HSE12s run on LaPdSi (P63/mmc) finished: average DOS within approximately ±0.2 eV of the Fermi level = 0.555 states/eV per atom
DFT (r2SCAN) run on (010) CsPdTe surface (C2/m), 9.1 Å film finished: E_surf = 0.6 J m⁻²
DFT (LDA) run on CuS2C2O6F6 (P-1), sheet, 1 layer finished: largest single-site spin moment (m_max) = 0.000 μB
SOGGA run on ordered Sb2Se0.5Te2.5 (Cm), Va_Te^0 (site 1 of 5), 30-atom cell, from the pure elements (remark: doubtful: it includes the strain energy of another functional's geometry) finished: E_f = 1.5 eV
MACE-MPA-0 (machine-learned potential) run on Ta2Mn7FeCd2 (Pm) finished: atomic volume = 13 Å3/atom
HSEsol run on Bi2SSeI2 (Pm), atomically thin sheet, 3 layers finished: computed direct band gap = 2.235 eV
LDA+U run on KFeMo2O8 (P-3m1), (10-10) surface, 4.9 Å film finished: largest single-site spin moment (m_max) = 3.121 μB
hybrid DFT (HSE06) run on (110) Pd4Cu5 surface (I4/mmm), 5.7 Å film (remark: doubtful) finished: average DOS within approximately ±0.2 eV of the Fermi level = 0.221 states/eV per atom